First-principles data

With a calculation of effective masses (r2SCAN on HSE06+D3's structure, without spin-orbit coupling), we obtain for PdSBr2 (P-1, no. 2) a greater of the electron and hole DOS masses m_DOS in r²SCAN of 3.63 m0.